Calculated properties

SiO2 on Si(001) under 1.5% biaxial tension, O atom (bonded to 2 Si at 1.62 to 1.69 Å with an angle of 154°; 2.2 Å from the defect's centre; 1.9 Å into the Si from the interface) at a Si vacancy (charge -1; spin moment 1 μB; 2.1 Å into the Si from the interface) in a stack; PBEsol ΔSCF on HSE06 geometries (remark: atoms' shifts narrowly missed their lab check; one small model of the interface; atoms move off their sites; includes this model's interface dipole); initial-state part of the O 1s shift (relative to the mean line inside the amorphous SiO2 without the defect) -0.68 eV; final-state (screening) part of the O 1s shift (relative to the mean line inside the amorphous SiO2 without the defect) -1.59 eV
ruthenium diffusion along the (001) Σ5 twist boundary in fcc Rh; PBEsol (remark: the same calculation in r2SCAN missed its lab check; not relaxed in its magnetic state); segregation energy from its most stable site in bulk Rh (negative if bound) -0.07 eV
oxygen vacancy in amorphous Ga–Zn–O (Ga:Zn = 1:5), 150-atom supercell, sample 5; HSE06 (relaxed in HSE06) + transition-state theory with r2SCAN prefactors (remark: a learned potential made the glass; not checked against measurements); log10 of the diffusivity's Arrhenius prefactor in cm²/s (charge +2, 100 to 400 °C) -1.2
amorphous In-Ga-Zn oxide (In:Ga:Zn = 2:1:2), O atom (of a hydroxyl; neighbours Ga at 1.98 Å (which has 4 O), In at 2.24 Å (5 O), In at 2.31 Å (6 O); H at 1.031 Å; 1.03 Å from the defect) at interstitial H (charge +1; as a hydroxyl; nearest metals In at 2.6 Å, In at 2.7 Å, Ga at 2.7 Å, In at 2.8 Å and In at 3.0 Å), 1 eV broadening, energy scale calibrated to ZnO's measured peak; r2SCAN with half a core hole (remark: such values missed their lab check; a learned potential made the glass); onset of the O K-edge absorption (where the cross-section reaches 0.25 Mb) 532.83 eV; centroid of the O K-edge absorption (over 528 to 548 eV) 540.44 eV; peak energy of the O K-edge absorption (1st of 4 peaks) 534.5 eV; peak energy of the O K-edge absorption (2nd of 4 peaks) 537.9 eV; peak energy of the O K-edge absorption (3rd of 4 peaks) 540.8 eV; peak energy of the O K-edge absorption (4th of 4 peaks) 542.8 eV
polar o-HfO2 co-doped on the cation sublattice with Ba (3.12%) and W (3.12%), zero pressure, one Hf30BaWO64 SQS; PBEsol (remark: not checked against measurements); lattice constant a 5.251 Å; lattice constant b 5.044 Å; lattice constant c 5.070 Å
gaseous SbMe2(NHtBu), name: (tert-butylamido)dimethylantimony; G0W0@ωB97X-D3(BJ)//ωB97X-D3(BJ); binding energy of occupied level 1 (counted from the highest, with levels of like energy grouped) 8.6 eV
N_3≡Zn configuration, Zn substituting for the dangling-bond Ga, near the interface of SiO2 on the polar GaN faces, distance from interface 1 0.6 Å, within GaN, (0001) Ga-face in contact with SiO2; HSE06 (remark: one site in one model; shallow levels aren't counted); stable charge across the gap of GaN 0.00 e
hydroxylated α-cristobalite SiO2(101) (single silanols, 4.9 OH/nm²), band of the antisymmetric C-H stretch of CH3 bonded to Si (6 modes per cell) at the reacting site before the step O-SiMe3* + WF6 → O-WF5* + SiMe3F (earlier: SiMe3(NMe2) binds at O-H and loses NMe2 as HNMe2), in-plane cell area of 1.6 nm²; r2SCAN+rVV10 (remark: not checked against measurements); infrared intensity (per cell, field normal to the surface) 17 km/mol